[DD-RSH-CAM] cubic Cu2O (cuprous oxide) [Pn-3m, No. 224], niobium atom occupying a copper lattice site (remark: this charge state isn't settled): distance from the Nb atom to its nearest neighbour, O (charge +3) = 1.93 Å, displacement of the Nb atom from the lattice site (charge +3) = 0.07 Å, distance from the Nb atom to its nearest neighbour, O (charge +2) = 1.96 Å, displacement of the Nb atom from the lattice site (charge +2) = 0.00 Å, distance from the Nb atom to its nearest neighbour, O (charge +1) = 1.95 Å, displacement of the Nb atom from the lattice site (charge +1) = 0.01 Å